First-principles data

a-Al$_{2}$SiO$_{5}$, reaction Al-O + HBr → Al-Br + H-O of one molecule with one Al-O bond, at one 1.75 Å bond picked as typical, with the attacked Al bonded to 4 O, and the leaving O to 3 Al at angles of 93° and 146° to the bond; r2SCAN+rVV10 (remark: this method missed its lab check on reaction energies; a learned potential made the glass; other bonds change too; the search is unsure in glasses with a metal; the molecule splits at another bond first); E(product) − E(empty glass) − E(free molecule) 1.09 eV
reaction Al(CH3CH(CH2)CH3)(EtCp)* → Al(EtCp)* + CH3CH(CH2)CH3* on Al-terminated NiAl(100); rev-vdW-DF2 (remark: this method puts whole depositions too far uphill; an adsorbate's ring lies on the surface, and has nearly left its metal); reaction energy with each species adsorbed separately -0.34 eV
Cl-terminated Si(100)-(2×1), one Cl per dimer atom, etch step (*Si)SiCl3 + *Si-Cl → *Si-*Si + SiCl4(g) (SiCl4 leaving, with a neighbour's Cl; once the site has reacted with 2 Cl2), 1.18 nm² cell; rev-vdW-DF2//r2SCAN+rVV10 (remark: not checked against measurements; includes the strain of a crowded layer; the atom is taken from another neighbour than the equation's); reaction energy to separated products at the most favorable site found -1.05 eV
elementary step BH$_{3}$* + F* ⟶ BH$_{2}$* + HF* on F-precovered Mo(321) at 10.8 F per nm², 1.11 nm² cell; RPBE//rev-vdW-DF2 (remark: not checked against measurements; the layer rearranges into a higher form than its reference, and a lower one may exist); reaction energy with each species adsorbed separately 0.28 eV
C$_{6}$H$_{6}$* → CHCHCHCHCHCH* on the (111) facet of Pt; r2SCAN+rVV10//rev-vdW-DF2 (remark: not checked against measurements); reaction energy with each species adsorbed separately 0.90 eV
TaI$_{4}$* + NH$_{2}$* formation from Ta(NH$_{2}$)I$_{4}$* on the (10$\bar{1}$1) plane of ε-TaN with a terminating N layer; rev-vdW-DF2 (remark: this method puts whole depositions too far uphill); reaction energy with each species adsorbed separately -0.52 eV
hydroxylated α-quartz SiO$_{2}$(0001) (9.7 geminal silanols/nm²), etch step (*O)2SiCl2 + HCl(g) + H2O(g) → (*O)SiCl3 + *OH + H2O(g) (HCl breaking the Si-O back bond, with H2O as the proton's relay), 1.44 nm² cell; HSE06-D3(BJ)//r2SCAN+rVV10 with a ωB97M-V cluster correction (remark: not checked against measurements); energy of the separated products relative to the separated reactants 0.27 eV; energy of reaction from infinitely separated reactants to surface-bound products prior to desorption 0.06 eV; desorption energy of the gas-phase product 0.21 eV
reaction RuCl4* + Si* → RuCl3* + SiCl* on Ru/Si-terminated CsCl-type RuSi(110) precovered with 14.4 Si per nm², 0.97 nm² cell; rev-vdW-DF2 (remark: this method puts whole depositions too far uphill; the surface itself rearranges; an adsorbed state may be short-lived; the layer rearranges into a higher form than its reference, and a lower one may exist); reaction energy with each species adsorbed separately -1.65 eV
Ge(100)-(2×1):H with one H per dimer atom, etch step (*Ge)2(*GeH)Ge• + HF(g) → (*Ge)2(*GeH)GeF + H(g) (the dangling bond taking F from HF), 1.28 nm² cell; r2SCAN+rVV10 (remark: not checked against measurements); energy of the separated products relative to the separated reactants 1.11 eV
the reaction Al(C2H5)Cl2* → Al(C2H5)Cl* + Cl* on Al-terminated D023-ZrAl3(110); rev-vdW-DF2 (remark: this method puts whole depositions too far uphill); reaction energy with each species adsorbed separately 0.01 eV
chlorinated ($\bar{1}$11)-oriented slab of monoclinic HfO$_{2}$ with 9.2 × 10¹⁴ chlorine atoms per cm², ligand transfer Cl* + HCOOH → HCOO* + HCl, which hands HCOO to a top Hf atom (originally bonded to 4 O and 3 Cl), 1.31 nm² cell; RPBE//r2SCAN+rVV10 (remark: not checked against measurements; a far lower form of the product probably exists; includes the strain of a crowded layer); energy change from the separated reactants to the products as adsorbed, desorption not included 0.54 eV
surface reaction SiHN(CH$_{3}$)$_{2}$_ads → SiN(CH$_{3}$)$_{2}$_ads + H_ads on NiSi(010) terminated by both Ni and Si atoms (axis convention b < a < c); rev-vdW-DF2 (remark: not checked against measurements); reaction energy with each species adsorbed separately -0.02 eV
CH$_{3}$CH$_{2}$CH$_{2}$(a) → CH$_{3}$CHCH$_{2}$(a) + H(a) on the Rh(100) facet; r2SCAN+rVV10//rev-vdW-DF2 (remark: not checked against measurements); reaction energy with each species adsorbed separately -0.56 eV
MoN(PF$_{3}$)$_{2}$* → MoN(PF$_{3}$)* + PF$_{3}$* on the Mo/N-terminated β-Mo$_{2}$N(001) surface; r2SCAN+rVV10//rev-vdW-DF2 (remark: this method puts whole depositions too far uphill; a ligand is bound by another atom than usual); reaction energy with each species adsorbed separately 0.04 eV
the reaction Ti(HN(CH3)2)(N(CH3)2)(NH2)(Cp)* → Ti(N(CH3)2)(NH2)(Cp)* + HN(CH3)2* on N/Ti-terminated TiN(100); RPBE//rev-vdW-DF2 (remark: this method puts whole depositions too far uphill); reaction energy with each species adsorbed separately -1.49 eV
elementary step ScBr$_{3}$(ads) + H(ads) → ScBr$_{2}$(ads) + HBr(ads) on ScSi(010) (Sc/Si termination, axes c < a < b); optB88-vdW//rev-vdW-DF2 (remark: this method puts whole depositions too far uphill); reaction energy with each species adsorbed separately 3.23 eV
fluorinated monoclinic ZrO2(-111), with 18.0 F per nm², ligand transfer F* + TiCl4 → Cl* + TiFCl3, which hands Cl to a top Zr atom (originally bonded to 5 F and 3 O; already with 2 Cl in place of as many F), 1.33 nm² cell; r2SCAN+rVV10 (remark: not checked against measurements; other bonds change too; the ligand ends on another atom; the starting surface has a lower form; the surface is metastable, as it has a lower form); net reaction energy including product desorption, relative to the separated reactants 0.25 eV
H-containing amorphous SiBCN (8 at.% H, simulated as Si$_{28}$B$_{24}$N$_{54}$C$_{8}$H$_{10}$), reaction B-N + HBr → B-Br + H-N of one molecule with one B-N bond, at one 1.46 Å bond picked for a low transition state, with the attacked B bonded to 2 N and 1 C, and the leaving N to 1 B and 2 Si at angles of 109° and 114° to the bond; rev-vdW-DF2 on r2SCAN+rVV10 geometries (remark: the same calculation in r2SCAN+rVV10 missed its lab check on reaction energies; the glass is a bond-switching model; this glass's gap and easiest reactions may be those of defects; the molecule falls apart with no barrier; the attacked bond doesn't fully break); E(product) − E(empty glass) − E(free molecule) -1.14 eV
the reaction Ni(CH2CHCH2)(Cp)* + H* → Ni(Cp)* + CH3CHCH2* on Al-terminated Ni2Al3(10-11); rev-vdW-DF2 (remark: this method puts whole depositions too far uphill); reaction energy with each species adsorbed separately -3.42 eV
IrF$_{3}$(a) → IrF$_{2}$(a) + F(a) on the Ir(100) facet; r2SCAN+rVV10//rev-vdW-DF2 (remark: this method puts whole depositions too far uphill); reaction energy with each species adsorbed separately -0.45 eV
SiBrI$_{2}$(ads) → SiBrI(ads) + I(ads) on clean Si-terminated ZrSi$_{2}$(021), axes c < a < b; RPBE//rev-vdW-DF2 (remark: not checked against measurements); reaction energy with each species adsorbed separately -1.06 eV
a-TiO$_{2}$, reaction Ti-O + HCl → Ti-Cl + H-O of one molecule with one Ti-O bond, mean over 3 typical bonds; r2SCAN on r2SCAN+rVV10 geometries (remark: the same calculation in r2SCAN+rVV10 missed its lab check on reaction energies; a learned potential made the glass; the search is unsure in glasses with a metal; many such bonds gave no path; at some sites the attacked bond doesn't fully break); E(product) − E(empty glass) − E(free molecule) 1.54 eV
OSG network (SiCOH) of composition Si$_{32}$C$_{16}$O$_{48}$H$_{32}$ whose bridging units are 25% CH$_{2}$, reaction Si-O + H2S → Si-SH + H-O of one molecule with one Si-O bond, mean over 3 typical bonds; r2SCAN on r2SCAN+rVV10 geometries (remark: the same calculation in r2SCAN+rVV10 missed its lab check on reaction energies; the glass is a bond-switching model; at some sites the attacked bond doesn't fully break); E(product) − E(empty glass) − E(free molecule) 2.03 eV
a-La$_{2}$Hf$_{2}$O$_{7}$, reaction La-O + HF → La-F + H-O of one molecule with one La-O bond, at one 2.39 Å bond picked for a low transition state, with the attacked La bonded to 8 O, and the leaving O to 1 Hf and 2 La at angles of 100° and 115° to the bond; PBE0-D3(BJ) on r2SCAN+rVV10 geometries (remark: the same calculation in r2SCAN+rVV10 missed its lab check on reaction energies; a learned potential made the glass; other bonds change too; the search is unsure in glasses with a metal; the molecule falls apart with no barrier; the attacked bond doesn't fully break; the energy may include a settling of the glass); E(product) − E(empty glass) − E(free molecule) -1.32 eV